First-principles data

r2SCAN on r2SCAN+rVV10 geometries predicts that the adsorbed product of the step N-H* + SiMe3(NMe2) → N-SiMe3* + HNMe2 on AlN(10-10) with coadsorbed NH2 and H, one on each first-layer Al and N atom, respectively (θ = 1.08 nm⁻²) (remark: the product may have lower forms) has a ΔE_vac (adsorbate-covered minus adsorbate-free surface) of 0.17 eV.
r2SCAN on r2SCAN+rVV10 geometries predicts that the adsorbed product of the step O-AlMe2* + H → O-AlMe* + CH4 (earlier: AlMe3 monomer binds at O-H and loses Me as CH4) on (101) face of alpha-cristobalite SiO2 carrying 4.9 hydroxyls per square nanometre as single silanols (θ = 0.61 nm⁻²) (remark: the product may have lower forms) has a ΔE_vac (adsorbate-covered minus adsorbate-free surface) of 0.02 eV.